AgMo2O8Sc (P-3m1, No. 164); r²SCAN; energy spacing of the two uppermost valence bands 0.00 eV
Br6Cs2HgSe (I4/mmm, No. 139); r2SCAN+rVV10; energy spacing of the two uppermost valence bands 0.89 eV
Ga3VO7 (R3m); r²SCAN; energy spacing of the two uppermost valence bands 0.08 eV
RbHBrCl (Cm); r2SCAN+rVV10; energy spacing of the two uppermost valence bands 0.00 eV